Task: estimate the r2SCAN result for orthorhombic Fe2NiCu (Pmmm, no. 47).
Answer: hyperbolic window width 0.00 eV and average interband dielectric loss factor ε″ over the 800–2500 nm band 22

Q: What does r2SCAN give for Rh4Pd5Ge4 (I4/m)?
A: The hyperbolic window width is 0.00 eV and the average interband dielectric loss factor ε″ over the 800–2500 nm band is 44.